product-side complex on the gas-phase ligand-exchange pathway from Ta(CH3O)2(CH3)3 + Al(CH3)3 to Ta(CH3O)(CH3)4 + Al(CH3O)(CH3)2, singlet by ωB97X-D3(BJ) → ΔS with respect to the free reactants at 298 K and 1 bar -222.2 J/(mol K), bond length d_O–Al of the additional bond between the two reacting species 1.83 Å, Mayer bond order (MBO) of the additional O–Al bond linking the reactants 0.62, net Hirshfeld charge on the first reactant moiety 0.11 e
associated product pair Cu(acac)I + SiH2IOC(CH3)(CHC(CH3)(O)) of the gas-phase ligand exchange between Cu(acac)2 and SiH2I2, doublet; acac: acetylacetonate by ωB97X-D3(BJ) → ΔS with respect to the free reactants at 298 K and 1 bar -176.2 J/(mol K), bond length d_Cu–I of the additional bond between the two reacting species 2.60 Å, Mayer bond order (MBO) of the additional Cu–I bond linking the reactants 0.63, net Hirshfeld charge on the first reactant moiety 0.32 e, α minus β electron population on the first reactant's atoms 0.77
the reactant complex of the gas-phase abstraction Nb((CH3)3CN)(N(CH3)2)3 + OH → Nb(CH3C(CH2)(CH3)N)(N(CH3)2)3 + H2O, doublet by ωB97X-D3(BJ) → ΔS with respect to the free reactants at 298 K and 1 bar -133.2 J/(mol K), bond length d_Nb–O of the additional bond between the two reacting species 1.99 Å, Mayer bond order (MBO) of the additional Nb–O bond linking the reactants 0.92, net Hirshfeld charge on the first reactant moiety 0.27 e, α minus β electron population on the first reactant's atoms 1.00
intermediate of the gas-phase ligand exchange Hf(N(CH3)2)3Cp + BH3 → HfH(N(CH3)2)2Cp + BH2N(CH3)2, singlet, with both the old and the new bonds by ωB97X-D3(BJ) → ΔS with respect to the free reactants at 298 K and 1 bar -190.7 J/(mol K), bond length d_Hf–B of the additional bond between the two reacting species 2.43 Å, Mayer bond order (MBO) of the additional Hf–B bond linking the reactants 0.32, bond length d_Hf–H of the additional bond between the two reacting species 2.25 Å, Mayer bond order (MBO) of the additional Hf–H bond linking the reactants 0.16, net Hirshfeld charge on the first reactant moiety 0.21 e
product complex of the gas-phase ligand exchange Ta((CH3)3CN)(N(CH3)2)3 + SiH(CH3)3 → TaH((CH3)3CN)(N(CH3)2)2 + Si(CH3)3(N(CH3)2), singlet by ωB97X-D3(BJ) → ΔS with respect to the free reactants at 298 K and 1 bar -199.2 J/(mol K), net Hirshfeld charge on the first reactant moiety 0.02 e
the reactant complex of the gas-phase insertion Pt(MeCp)(CH3)3 + SiHCl → Pt(SiHClCH3)(MeCp)(CH3)2, singlet by ωB97X-D3(BJ) → ΔS with respect to the free reactants at 298 K and 1 bar -198.1 J/(mol K), net Hirshfeld charge on the first reactant moiety 0.24 e
the reactant complex of the gas-phase abstraction W((CH3)3CN)2(N(CH3)2)2 + H → W(CH3C(CH2)(CH3)N)((CH3)3CN)(N(CH3)2)2 + H2, doublet by ωB97X-D3(BJ) → ΔS with respect to the free reactants at 298 K and 1 bar -98.2 J/(mol K), bond length d_W–H of the additional bond between the two reacting species 1.77 Å, Mayer bond order (MBO) of the additional W–H bond linking the reactants 0.90, net Hirshfeld charge on the first reactant moiety 0.11 e, α minus β electron population on the first reactant's atoms 0.94
pre-reactive complex in the gas-phase insertion reaction of InCl3 with GeH2 to give In(GeH2Cl)Cl2, singlet by ωB97X-D3(BJ) → ΔS with respect to the free reactants at 298 K and 1 bar -141.9 J/(mol K), bond length d_In–H of the additional bond between the two reacting species 1.89 Å, Mayer bond order (MBO) of the additional In–H bond linking the reactants 0.43, net Hirshfeld charge on the first reactant moiety -0.07 e
intermediate of the gas-phase ligand exchange Ni(Me-amd)2 + BH3 → NiH(Me-amd) + BH2N(C(CH3)(NCH3))(CH3), singlet, with both the old and the new bonds; Me-amd: N,N'-dimethylacetamidinate by ωB97X-D3(BJ) (remark: spin-contaminated) → ΔS with respect to the free reactants at 298 K and 1 bar -169.2 J/(mol K), bond length d_Ni–B of the additional bond between the two reacting species 2.17 Å, Mayer bond order (MBO) of the additional Ni–B bond linking the reactants 0.32, bond length d_Ni–H of the additional bond between the two reacting species 2.07 Å, Mayer bond order (MBO) of the additional Ni–H bond linking the reactants 0.12, net Hirshfeld charge on the first reactant moiety 0.22 e
product-side complex on the gas-phase ligand-exchange pathway from Rh(CH3)Cl2 + Al(CH3)3 to Rh(CH3)2Cl + Al(CH3)2Cl, triplet by ωB97X-D3(BJ) → ΔS with respect to the free reactants at 298 K and 1 bar -173.0 J/(mol K), bond length d_Cl–Al of the additional bond between the two reacting species 2.29 Å, Mayer bond order (MBO) of the additional Cl–Al bond linking the reactants 0.61, net Hirshfeld charge on the first reactant moiety 0.06 e, α minus β electron population on the first reactant's atoms 1.88
the product complex of the gas-phase ligand exchange Ir(acac)(cod) + SiH3N(CH3)2 → Ir(N(CH3)2)(cod) + SiH3OC(CH3)(CHC(CH3)(O)), singlet; acac: acetylacetonate, cod: 1,5-cyclooctadiene by ωB97X-D3(BJ) → ΔS with respect to the free reactants at 298 K and 1 bar -225.1 J/(mol K), bond length d_Ir–Si of the additional bond between the two reacting species 2.38 Å, Mayer bond order (MBO) of the additional Ir–Si bond linking the reactants 0.48, length of the shorter additional bond between the reactants (Ir-H) 1.79 Å, Mayer bond order of the shorter additional Ir-H bond between the two reactants 0.40, length of the longer additional bond between the reactants (Ir-H) 1.80 Å
product-side complex on the gas-phase ligand-exchange pathway from WO2(CH3)Cl + Al(CH3)3 to WO2(CH3)2 + Al(CH3)2Cl, singlet by ωB97X-D3(BJ) → ΔS with respect to the free reactants at 298 K and 1 bar -190.0 J/(mol K), bond length d_O–Al of the additional bond between the two reacting species 1.85 Å, Mayer bond order (MBO) of the additional O–Al bond linking the reactants 0.67, net Hirshfeld charge on the first reactant moiety -0.02 e